TaNbPt4Al6 (I4/mmm, no. 139) was studied in r²SCAN (remark: without LO-TO splitting), where its highest phonon wavenumber at q = 0 (without LO–TO splitting) equals 345 1/cm.

SrCaAuAg (F-43m, no. 216) was studied in HISS, where its near-Fermi-level density of states (DOS, window half-width ≈ 0.2 eV) equals 0.689 states/eV per atom, its mean magnitude of the group velocity on the Fermi surface equals 6.508 10⁵ m/s, its GH equals 14.28 GPa, its modulus of elasticity (Hill average) equals 37.75 GPa, its c11 equals 57.15 GPa and its c12 equals 24.48 GPa.

Within SevenNet-l3i5 (machine-learned potential), SrZrO2S (P4mm, no. 99) (remark: without LO-TO splitting) is found to have a highest phonon wavenumber at q = 0 (without LO–TO splitting) of 479 1/cm.

SrNiGaGe2 (I4mm, no. 107) was studied in GGA-PBEsol, where its bulk modulus equals 81 GPa.

Within SevenNet-0 (machine-learned potential), cubic spinel Ge3N4 is found to have a volume of 10.3 Å3/atom.

Within PET-OMAD-S (machine-learned potential), Hf2RuCu (Fm-3m, no. 225) (under uniaxial strain of -1.6% in the [110] direction) is found to have an E_strain of 1.734 meV per atom and a uniaxial tensile stress (negative in compression) of -2.088 GPa.

Within HSE, NbPd2Al (P4/mmm, no. 123) is found to have a bulk modulus of 189 GPa.

Within r²SCAN, Sr2GaAl7 (P-4m2, no. 115) is found to have a ΔHf of -0.29 eV per atom.

Within HSE, BaMg2Sb2 (I4/mmm) is found to have a calculated band gap of 0.89 eV.

anatase TiO2 (I41/amd, no. 141) (under uniaxial strain of +1.5% in the [110] direction) was studied in DD-RSH-CAM, where its calculated direct gap Eg,dir equals 4.800 eV. In the lab, unstrained TiO2 (anatase, I41/amd) shows a smallest direct gap of 3.5 eV.

Li2H4O2BrI (Pmm2, no. 25) (under uniaxial strain of +1% in the [001] direction) was studied in DFT-LDA, where its static k value equals 11.2.

Zn2SnSe3S (Cm) was studied in r²SCAN, where its ΔHf equals -0.67 eV per atom.

Ta2Cu (I4/mmm) (on the lattice of Ta2Pt) was studied in AM05, where its near-Fermi-level density of states (DOS, window half-width ≈ 0.2 eV) equals 0.777 states/eV per atom and its mean magnitude of the group velocity on the Fermi surface equals 4.602 10⁵ m/s.

Within vdW-DF3-opt2, CaN2Cl2 (C2/m, no. 12) ((001)-plane biaxial strain: +2.4%) is found to have a lowest optical-branch frequency at the BZ center (negative for an imaginary mode) of 36.34 1/cm.

Within PET-OMAD-S (machine-learned potential), Sc3InYN5 (Imm2, no. 44) is found to have a lowest optical-branch frequency at the BZ center (negative for an imaginary mode) of 103.7 1/cm.

Within HSE, CaPdCu2 (R3m) is found to have a near-Fermi-level density of states (DOS, window half-width ≈ 0.2 eV) of 0.308 states/eV per atom and a mean magnitude of the group velocity on the Fermi surface of 8.662 10⁵ m/s.

Within mTASK, Au8SeF6 (R-3, no. 148) (in the unit cell of Au8SF6) is found to have a near-Fermi-level density of states (DOS, window half-width ≈ 0.4 eV) of 0.126 states/eV per atom.

Within HSE, ZnIn2TiO6 (R3) is found to have a calculated band gap of 4.00 eV.

MoRhNi (P63/mmc) was studied in r²SCAN, where its net magnetic moment μ equals 0.36 μB/atom.

Na2HgSnSe3S (P1, no. 1) was studied in r²SCAN, where its me* equals 0.26 m₀.

Within r²SCAN, MgY2Cu (P4/mmm, no. 123) (in the unit cell of MgY2Ag) (remark: doubtful) is found to have an electrical resistivity at 300 K of 50.1 μΩ·cm.

Within SCAN, SrZnHgAl2 (Cmcm, no. 63) (remark: doubtful: it includes the strain energy of another functional's geometry) is found to have a ΔHf of -0.44 eV per atom.

Cs4PdPtH4 (Cmmm) was studied in HSE, where its volume equals 27.5 Å3/atom.

Within SevenNet-l3i5 (machine-learned potential), NaZnAsO4 (I-4, no. 82) (remark: without LO-TO splitting) is found to have a highest phonon wavenumber at q = 0 (without LO–TO splitting) of 790 1/cm.